Within HSE06 on r2SCAN geometries, an O atom (bonded to 2 Ga and 2 Zn; 2.84 Å from the defect) at an O vacancy (charge 0; the missing O was bonded to 1 In, 1 Ga and 1 Zn; nearest metals In at 1.7 Å, Ga at 1.7 Å, Zn at 2.4 Å, Ga at 3.0 Å and Zn at 3.7 Å) in low-density amorphous InGaZnO4 (4.75 g/cm³) (remark: such values missed their lab check; a learned potential made the glass) is found to have a C_Q (e²qQ/h) of ¹⁷O of 3.04 MHz.
A vacancy on the O sublattice of corundum-type gallium(III) oxide (defect charge q = 0, orientation-averaged) was studied in PBEsol (partly with r2SCAN force constants) + T-matrix and Boltzmann transport (remark: the same calculation in r2SCAN missed its lab check; may not be converged in the phonon mesh; the change in the bonds probably reaches beyond the atoms calculated; a lower structure may have been missed; this charge state may not be the stable one), where its 300 K lattice thermal conductivity at a defect density of 1E17 cm-3 equals 15.2 W/(m K), its lattice thermal conductivity κL (300 K, 1e18 defects/cm³) equals 15.2 W/(m K), its lattice heat conductivity for 1 × 10¹⁹ defects per cubic centimeter at room temperature equals 15.0 W/(m K), its kph (300 K, defect conc. 1e20 cm⁻³) equals 13.5 W/(m K) and its lattice thermal conductivity (LTC) with 1 × 10^21 defects/cm^3 at room temperature equals 8.15 W/(m K).
Within TASK on r2SCAN geometries, InAs (F-43m) with Si on 6.25% of the As sites (1.1×10²¹ cm⁻³) (periodic array of neutral dopants, at the undoped r2SCAN+rVV10 lattice, no spin-orbit coupling) (remark: the same calculation in HSE06 missed its lab check) is found to have a Burstein–Moss shift of the undoped host at the same hole concentration in the rigid-band approximation of 0.574 eV, a rigid-band m*_opt of the dopant-free host at matched hole concentration of 0.484 m0 and an unscreened Drude plasma frequency of the pure host with equivalent rigid-band hole doping of 1.78 eV.
The etch step (*Si)3SiH + H2O(g) + NH3(g) → (*Si)3Si(OH) + H2(g) + NH3(g) (H2O replacing H, with NH3 as the proton's relay) on Si(111) with one H on each top Si atom (A = 1.15 nm² per surface cell) was studied in r2SCAN+rVV10, where its r(Si–O) for the newly formed bond, product equals 1.66 angstrom.
Within LAK on r2SCAN geometries, an O atom (bonded to 2 In and 2 Zn; 3.58 Å from the defect) at an O vacancy (charge 0; the missing O was bonded to 1 In and 3 Zn; nearest metals In at 1.2 Å, Zn at 2.0 Å, Zn at 2.4 Å, Zn at 2.8 Å and Zn at 3.3 Å) in amorphous In-Ga-Zn-O (In:Ga:Zn = 3:1:1) (remark: such values missed their lab check; a learned potential made the glass) is found to have a C_Q (e²qQ/h) of ¹⁷O of -1.79 MHz.
Hf0.5Zr0.5O2 in the polar orthorhombic Pca2_1 phase ((101)-oriented film at +1% biaxial strain, single Hf16Zr16O64 special quasirandom structure) was studied in r2SCAN+rVV10 (remark: not checked against measurements), where its mean strain-clamped static permittivity, electronic plus ionic equals 23.8, its out-of-plane static relative permittivity of the film, strain-clamped equals 22.2, its ⟨ε∞⟩ equals 4.90, its ε11^S (static, a = long axis) equals 20.4, its clamped static relative permittivity along b equals 26.5 and its static dielectric constant along the polar c axis at fixed strain equals 24.6.
Within r2SCAN meta-GGA, Cl substituting for Mo at the coincidence interface of tetragonal MoSi2(110) with Ti(0001) (substituting on the most open Mo site, one solute atom per 0.71 nm², matched at 4:9 surface cells, rotated by 0.1°, Ti strained by 2.8% and 2.5%) (remark: not checked against measurements; an idealized interface, with no sites tried inside the Ti) is found to have a segregation energy relative to a substitutional site in bulk MoSi2 (negative = favorable segregation) of -4.59 eV.
Within optB88-vdW//rev-vdW-DF2, MnP-type cobalt monophosphide (remark: not checked against measurements) is found to have an E_form (from solid Co and black phosphorus) of -0.55 eV per atom.